ordered Nb2Se0.25S0.75 in I4mm, #107
functional: DFT (r2SCAN)
remark: doubtful: it includes the strain energy of another functional's geometry
energy of mixing from Nb2Se and Nb2S in the P4/nmm structure: 2.598 meV/atom